- V6CN2 in No. 162, cell parameters taken from Ta6CN2: PBEsol+DMFT largest lasting moment of a d shell in the paramagnet 0.350 μB, largest instantaneous moment of a d shell 1.953 μB, mass enhancement of the quasiparticles 1.496
- Ga2SbS4 in No. 87, (001) biaxial strain, ε = +2.4%: mBEEF energy relative to the unstrained cell 4.242 meV/atom, mean in-plane stress, positive in tension -0.203 GPa
- LuPtP in No. 187: MS0 density of states within about 0.2 eV of the Fermi level 0.333 states/eV per atom, mean Fermi velocity 6.401 10⁵ m/s
- MoAgNi2 in No. 119, cell parameters taken from MoRuNi2: WC density of states within about 0.2 eV of the Fermi level 1.066 states/eV per atom, mean Fermi velocity 2.268 10⁵ m/s, largest spin moment on one atom 0.000 μB
- FrInO2 in I-42d: AM05 theoretical smallest direct gap 1.747 eV
- InGaP2O8 in C2: HSE06 hybrid DFT density 3.279 g/cm³, mean distance to the nearest neighbour 1.596 Å, lattice constant a 7.220 Å, lattice constant b 7.204 Å, lattice constant c 7.293 Å, β of the conventional cell 90.08 °
- CdGa2 in I41/amd: DFT (PBEsol) density of states within about 0.4 eV of the Fermi level 0.388 states/eV per atom, highest zone-centre vibration of the computed cell 235.1 cm⁻¹
- CaPb3F8 in No. 221: r2SCAN meta-GGA transverse speed of sound in a polycrystal 2.033 km/s, elastic Debye temperature 268.1 K
- hcp Mg in P63/mmc, -3.6% uniaxial strain along [11-20], other dimensions held: r2SCAN+D3(BJ) (remark: doubtful) energy relative to the unstrained cell 7.579 meV/atom
- MgCd3SeTe3 in No. 156, -1.5% strain applied along the [11-20] axis: HSEsol theoretical smallest direct gap 1.304 eV, energy relative to the unstrained cell 0.947 meV/atom, uniaxial stress, positive in tension -0.633 GPa
- Al8C2S7O in No. 8: MACE-MPA-0+D3(BJ) (machine-learned potential) volume 18 Å³/atom
- copper aluminum ditelluride (CuAlTe2) in No. 6, external pressure of 0.5 GPa: rVV10 theoretical band gap 0.4 eV; vs observed: CuAlTe2 (chalcopyrite, I-42d) at ambient pressure: band gap 2.06 eV (300 K)
- Ag2InAlSe4 in No. 82: r2SCAN meta-GGA (remark: doubtful) lattice thermal conductivity along the c axis at 300 K 0.744 W/(m K)
- Pb3Sn2SeTe4 in No. 107: DFT (PBEsol) energy of formation -0.4 eV/atom
- GaSnSe3 in No. 162: DFT-LDA (remark: without LO-TO splitting) top optical phonon 235 cm-1
- Hg2Mg4SeTe5 in No. 156: B3PW91 theoretical smallest direct gap 1.054 eV
- Sr3Hf2PbO9 in No. 164: PBEsol0 theoretical band gap 5.8 eV
- LiIn2SbTe2 in No. 119: rev-vdW-DF2 volume 34 Å³/atom
- In2GaAlSb4 in R3m: SevenNet-l3i5 (machine-learned potential) volume 33 Å³/atom
- Bi5SbWO12 in No. 1, (010) biaxial strain, ε = +1.5%: DD-PBE0 theoretical smallest direct gap 3.626 eV
- 8H-SiC in P63mc, +3% uniaxial strain along [1-100], other dimensions held: r2SCAN+D3(BJ)-ATM lowest optical phonon at the zone centre (negative if imaginary) 113.4 cm⁻¹, mean electronic relative permittivity 6.662, long-wavelength refractive index (mean over directions) 2.581; vs observed: unstrained SiC (3C, F-43m): electronic permittivity 6.5; unstrained SiC (6H, P63mc): refractive index 2.6 (visible range)
- Be5Cu in F-43m: r2SCAN meta-GGA energy of formation -0.1 eV/atom
- Ga2SnPbSe2 in No. 160: r2SCAN+rVV10 (remark: doubtful: the cells may differ in a second way, such as a distortion that only some of them made, so their differences needn't come from the stated change) volume 26 Å³/atom
- Ba2SrMgO in P4/mmm: DFT-LDA (remark: doubtful: the cell and its end members may not have kept one structure) energy of mixing from Ba3MgO and Sr3MgO in the Pm-3m structure 1.729 meV/atom